amorphous In-Ga-Zn-O (In:Ga:Zn = 1:3:2), In atom (neighbours O at 2.05, 2.05, 2.11, 2.24 and 2.35 Å; nearest metal Zn at 3.17 Å), sample 4, generated by quenching, no defect introduced by DFT (r2SCAN) (remark: not checked against measurements; a learned potential made the glass) -> initial-state chemical shift of the In 1s binding energy from its mean in the defect-free film 0.07 eV
gas-phase ion-pair formation e⁻ + SiCl2(PMe3) → SiCl2⁻ + PMe3⁺ + e⁻ by r2SCAN-D4//ωB97X-D3(BJ) (remark: not checked against measurements) -> thermochemical threshold Eth(0 K) 7.39 eV
low-density a-InGaZnO4 model with ρ = 4.75 g·cm⁻³, In atom (neighbours O at 2.09, 2.16, 2.18, 2.22, 2.24 and 2.35 Å; nearest metal Zn at 3.05 Å; 4.38 Å from the defect) at an O vacancy (charge +1; the missing O was bonded to 3 In; nearest metals In at 2.0 Å, In at 2.3 Å, In at 2.4 Å, Ga at 3.3 Å and Ga at 3.7 Å) by LAK on r2SCAN geometries (remark: not checked against measurements; a learned potential made the glass; the isotropic part lacks core polarization; this form is never the stable one in HSE06) -> A_iso(¹¹⁵In) 25.2 MHz, ¹¹⁵In hyperfine coupling tensor principal component (smallest in magnitude) 24.4 MHz, A_mid(¹¹⁵In) (hyperfine principal value of intermediate magnitude) 25.2 MHz, principal ¹¹⁵In hyperfine coupling constant of greatest magnitude 26.0 MHz
amorphous Ta54Si36C10 (a-Ta54Si36C10), quenched from the melt, no thermal motion by LDA + Kubo-Greenwood on PBEsol geometries (remark: the same calculation in r2SCAN missed its lab check on glasses; a learned potential made the glass) -> resistivity at 0 K 176 μΩ·cm
displacement of one H2O from aqueous [Au(H2O)4]³⁺ by SO4²⁻ to form [Au(SO4)(H2O)3]⁺, ligand, in any protonation state: sulfate by PBE0-D3(BJ)/SMD//B3LYP-D4 with 12 explicit outer waters (remark: the same calculation in ωB97M-V/SMD missed its lab check; the method's mean absolute error on like measurements is 2.2 log units) -> log10 K_assoc at T = 25 °C 10.0
Si(111), with one H on each top Si atom, etch step (*Si)SiH2F + H2O(g) → *SiH + SiH2F(OH)(g) (H2O breaking the last Si-Si back bond), 1.15 nm² cell by HSE06-D3(BJ)//r2SCAN+rVV10 (remark: not checked against measurements) -> E_ads = E(surface + reactant) − E(surface) − E(reactant) -0.19 eV, E(separated products) − E(separated reactants) -0.64 eV, reaction energy before product desorption (relative to isolated reactants) -0.89 eV, energy required to desorb the volatile reaction product 0.26 eV
gaseous BMe2Cl, name: chlorodimethylborane by CCSD(T)//ωB97X-D3(BJ) -> vertical ionization potential 10.88 eV, IP_ad 10.41 eV
aqueous cleavage of the Si-Si bond of Si(AsH2)(SiH3)(OH)-SiH3 (a cluster model of silicon with arsenic) by OH⁻, 1 M etchant, 3 more waters treated explicitly, associative channel by ωB97M-V/SMD//B3LYP-D4 (remark: this method missed its lab check) -> Gibbs free energy of the product complex relative to the separated reactants at 25 °C -102.9 kJ mol⁻¹